DFT results

Q: What does HSE give for monoclinic C₁₀H₈MnO₆ in C2/c?
A: The computed band gap Eg is 3.3 eV.